formula; space group; case; theory; remark; result
gaseous TiCl3(NSi2H6); -; name: trichloro(disilylamido)titanium; G0W0@ωB97X-D3(BJ)//ωB97X-D3(BJ); not checked against measurements; "binding energy of occupied level 7 (counted from the highest, with levels of like energy grouped) 12.8 eV; binding energy of occupied level 8 (counted from the highest, with levels of like energy grouped) 12.8 eV; binding energy of occupied level 9 (counted from the highest, with levels of like energy grouped) 13.0 eV; binding energy of occupied level 10 (counted from the highest, with levels of like energy grouped) 13.1 eV; binding energy of occupied level 11 (counted from the highest, with levels of like energy grouped) 13.5 eV; binding energy of occupied level 12 (counted from the highest, with levels of like energy grouped) 14.0 eV"
transition state of the gas-phase oxidative addition Rh(acac)(cod) + CH3OH → RhH(CH3O)(acac)(cod); -; "singlet path; acac: acetylacetonate, cod: 1,5-cyclooctadiene"; ωB97X-D3(BJ); -; "magnitude of the imaginary frequency 1198 cm-1; total Hirshfeld charge on the first reactant's atoms 0.20 e"
zinc-blende GaAs; -; tantalum incorporated on the gallium sublattice, charge +1, spin 1/2, about D2d symmetry, nucleus: Ga with 4 As at 2.44 to 2.48 Å, 4.05 Å from the atom with the most spin, mean of 8 alike; r²SCAN on HSE06 geometries; "the isotropic part lacks core polarization; in a test radical the isotropic part was over 25% off the all-electron value"; "isotropic ⁶⁹Ga hyperfine coupling a 113 MHz; axial ⁶⁹Ga hyperfine coupling b (A∥ = a + 2b) 4.53 MHz"
SiO2(101) (α-cristobalite, 4.9 single silanols/nm²); -; "reaction Ga-O-H* + TiCl4 → Ga-O-TiCl3* + HCl (next cycle's ligand exchange; following O-H* + GaMe3 → O-GaMe2* + CH4 and then O-GaMe2* + H2O → O-GaMe(OH)* + CH4 and then O-GaMe(OH)* + H2O → O-Ga(OH)2* + CH4; the grafted Ga is bonded to one O and one OH of the surface), cell area 1.63 nm²"; transition-state theory on RPBE//r²SCAN+rVV10; "r2SCAN+rVV10 missed its lab check on barriers; the starting surface has a lower form"; "log10 of the rate of crossing the barrier in s⁻¹ (from the gas at 1 Torr, per free site, 300 °C) -2.0; log10 of the rate of crossing the barrier in s⁻¹ (from the gas at 1 Torr, per free site, 400 °C) -1.6"
Co(tmeda)(CH3)Cl* + H* → Co(tmeda)Cl* + CH4* on Co(0001); -; tmeda: tetramethylethylenediamine; harmonic transition-state theory on optB88-vdW//rev-vdW-DF2; "the same calculation in rev-vdW-DF2 missed its lab check on barriers; a pose with a barely broken bond is lower; the barrier may be far too high, as the path may not begin at the reactant's lowest pose; only an estimate, as no saddle converged; further bonds break past the saddle"; log10 of the backward rate constant in s⁻¹ (300 °C, per site at unit coverages) -8.1
4H-SiC; P63mc; Sc on Si's site next to a vacancy of C, on the hexagonal site of C and the quasi-cubic site of Si, net spin 0 μB at charge -1 and 1 μB at charge -2; HSE06 hybrid DFT; the spin is unsure; "transition level above valence band (-1/-2) 2.70 eV; transition level below conduction band (-1/-2) 0.44 eV"
an O vacancy near the interface of amorphous La2O3 on amorphous HfO2; -; 3.2 Å into the amorphous HfO2 from interface 2, at a site bonded to 3 Hf; HSE06 hybrid DFT; "one site in one model; not converged with the cell's size; a lower structure may be missing; this method missed its lab check"; effective correlation energy U (charge +1) -0.02 eV
a shorted capacitor of wurtzite Al0.67Sc0.33N (0001) between Ti-ended TiN(111) electrodes; -; 8 cation planes thick, ordered alloy with zigzag chains of the rarer cation, rock-salt TiN strained to fit the film, single domain, with Si in place of all the outermost cations at its top interface; RPBE on r²SCAN+rVV10 geometries; "not checked against measurements; the electrode is strained by up to 5.6%; an interface reacted; carriers spilled into the film in r2SCAN+rVV10, so barriers and fields reflect a pinned band edge, not the interface"; difference between the polarities in the two interfaces' mean electron barrier (polarized up minus down) 0.47 eV
clean (0001) face of AlN in the (2×2) aluminum-adatom phase; -; "reaction NH2N(CH3)2(g) → NH2* + N(CH3)2* (dissociative adsorption; NH2 goes to the Al rest atom and N(CH3)2 to the Al adatom) at an adatom and the nearest rest atom (bare Al and bare Al), cell area 1.00 nm²"; transition-state theory on RPBE//r²SCAN+rVV10; r2SCAN+rVV10 missed its lab check on barriers; "log10 of the rate of crossing the barrier in s⁻¹ (from the gas at 1 Torr, per free site, 1600 °C) 2.2; log10 of the rate constant of crossing the barrier in s⁻¹ (from the adsorbed state, 1100 °C) 12.0; log10 of the rate constant of crossing the barrier in s⁻¹ (from the adsorbed state, 1350 °C) 12.2; log10 of the rate constant of crossing the barrier in s⁻¹ (from the adsorbed state, 1600 °C) 12.4"
an extra Co atom in amorphous SnO2; -; mean over cells' lowest sites; DD-PBE0 on r²SCAN geometries; "not checked against measurements; a learned potential made the glass"; transition level above valence band (+3/+2) 1.24 eV
gas-phase abstraction Ir(EtCp)(CO)2 + H → Ir(cyclo[C(CH2CH2)CHCHCHCH])(CO)2 + H2; -; -; ωB97M-V//ωB97X-D3(BJ); this method missed its lab check on transition metals' reaction enthalpies; "reaction enthalpy at 298 K -7.5 kJ/mol; Gibbs energy of reaction at 100 °C and 1 bar -16.7 kJ/mol; Gibbs energy of reaction at 200 °C and 1 bar -19.6 kJ/mol; Gibbs energy of reaction at 300 °C and 1 bar -22.7 kJ/mol; Gibbs energy of reaction at 400 °C and 1 bar -25.9 kJ/mol"
gas-phase reaction SiH2ClN(CH3)2 + HCl → SiHCl2N(CH3)2 + H2; -; -; ωB97M-V//ωB97X-D3(BJ); -; "Eckart tunneling factor at the highest transition state (100 °C) 1.4; Eckart tunneling factor at the highest transition state (200 °C) 1.2; Eckart tunneling factor at the highest transition state (300 °C) 1.1; Eckart tunneling factor at the highest transition state (400 °C) 1.1"
gaseous ZnHPh; -; name: hydrido(phenyl)zinc; CCSD(T)//ωB97X-D3(BJ); "not checked against measurements; the ion is at best metastable"; "adiabatic electron affinity -0.21 eV; anion vertical detachment energy 0.60 eV"
CoH(PF3)4 adsorbed on Si-terminated CoSi2(111) precovered with 6.1 Si per nm²; -; 1.49 nm² cell; RPBE//rev-vdW-DF2; the same calculation in rev-vdW-DF2 missed its lab check on clean surfaces; "adsorption energy (negative if bound) 0.34 eV; change in adsorption energy from the clean surface (positive if weaker) 0.07 eV"
HfO2 (amorphous, 6.7 surface F per nm²); -; "C atom (bonded to 3 H and In; C-In 2.19 Å) of intact adsorbed InMe3, 0.84 nm⁻² coverage"; PBEsol ΔSCF on r²SCAN+rVV10 geometries; "not checked against measurements; one small patch, and a learned potential made the glass; the surface is metastable, as it has a lower form"; core-level C 1s binding-energy shift (relative to C bonded to 3 H and In in gaseous InMe3) -0.26 eV
NiSi(010) (Pnma, b < a and b < c) with 7.1 O atoms per nm² adsorbed on the clean surface; -; reaction O(g) → O(surface), 1.13 nm² supercell; r²SCAN+rVV10; "not checked against measurements; a rebuilt layer, which a real surface needn't reach; the starting surface has a lower form"; mean reaction energy (from zero up to this coverage) -6.87 eV